With DFT-r2SCAN, we obtain for rhombohedral Hf4IrNi2Zn [R-3m] a density of 13.51 g/cm³, a mean distance to the nearest neighbour of 2.680 Å, a lattice constant a of 4.501 Å, a lattice constant c of 22.89 Å and a mean distance from Hf to its 14 nearest neighbours of 2.982 Å.
With DFT-HSE06, we obtain for tetragonal Zn2SeS [P-4m2] (4:4 superlattice) a density of 4.665 g/cm³, a mean distance to the nearest neighbour of 2.404 Å, a lattice constant a of 3.937 Å, a lattice constant c of 22.21 Å, a mean distance from S to its 4 nearest neighbours of 2.367 Å and a mean distance from Se to its 4 nearest neighbours of 2.452 Å.